Simulation summary

- the reaction CH2* → CH* + H* on Ru(10-15): RPBE//rev-vdW-DF2 transition-state energy relative to the adsorbed reactant 0.30 eV